Task: estimate the DFT (PBEsol) result for FeSr<sub>2</sub>BaO<sub>5</sub> (Immm, no. 71).
Answer: total magnetic moment per atom 0.31 μB per atom

Q: What does DFT (PBEsol) give for a (001) slab of gamma-MnO<sub>2</sub> (C2/m, no. 12) (10.5 Å film) (remark: not the ground state)?
A: The total magnetic moment per atom is 1.00 μB per atom.

Task: estimate the SevenNet-l3i5 (machine-learned potential) result for Ga2GeBi (I-42d).
Answer: frequency of the lowest Γ-point optical mode (negative values denote imaginary frequencies) 46.11 1/cm

Task: estimate the DFT (r2SCAN) result for a (11-20) slab of Ge<sub>3</sub>Si<sub>2</sub>C (P3m1, no. 156) (5.6 Å film).
Answer: theoretical band gap 0.00 eV

Q: What does TM give for a (010) slab of BiAuMgTe<sub>3</sub> (P2<sub>1</sub>/m, no. 11) (8.8 Å film)?
A: The ionization potential (IP) is 5.20 eV.

Q: What does HSE03 give for SrRhZn (P4/nmm)?
A: The electronic DOS in a window of about ±0.2 eV centered on the Fermi energy is 0.368 states/eV per atom.

Q: What does hybrid DFT (HSE06) give for Zn<sub>3</sub>AuPdNi (I4/mmm, no. 139)?
A: The theoretical band gap is 0.00 eV.

Q: What does vdW-DF3-opt2 give for a neutral Pd vacancy (next to 10 Cu and 2 Pd) in Pd3Cu5 (Cmmm) (32-atom cell)?
A: The electronic DOS in a window of about ±0.4 eV centered on the Fermi energy is 0.486 states/eV per atom.

Q: What does hybrid DFT (HSE06) give for ZnKP (P-6m2, no. 187)?
A: The unit-cell parameter a is 4.082 Å and the lattice constant c is 5.156 Å.

Task: estimate the hybrid DFT (HSE06) result for a substitutional Pb impurity at the Sc site in CdSc<sub>2</sub>Se<sub>4</sub> (I4<sub>1</sub>/amd, no. 141) (1 in 8).
Answer: substitutional energy 4.69 eV

Task: estimate the DFT (r2SCAN) result for Co<sub>4</sub>TiZrSc<sub>2</sub> (P4/mmm, no. 123) (remark: doubtful).
Answer: V/N 15.2 Å³ per atom

Task: estimate the hybrid DFT (HSE06) result for a substitutional Pt impurity at the Ir site in IrTaHf<sub>2</sub> (P4/mmm, no. 123) (1 in 8).
Answer: electronic DOS in a window of about ±0.4 eV centered on the Fermi energy 0.626 states/eV per atom

Q: What does PET-OMat-S (machine-learned potential) give for the (110) surface of Hf4ZrC2N3 (I4mm) (4.6 Å film)?
A: The surface energy γ is 1.41 J/m².

Task: estimate the DFT (r2SCAN) result for SbN<sub>2</sub>Te<sub>2</sub> (P-1, no. 2).
Answer: electronic DOS in a window of about ±0.4 eV centered on the Fermi energy 0.359 states/eV per atom

Task: estimate the DFT (r2SCAN) result for Ni<sub>3</sub>Ru<sub>4</sub> (C2/m, no. 12).
Answer: electronic DOS in a window of about ±0.2 eV centered on the Fermi energy 1.046 states/eV per atom

Q: What does DFT (r2SCAN) give for the (101) surface of ScZr4Cu (P4/mmm) (12.3 Å film)?
A: The surface energy γ is 1.77 J/m².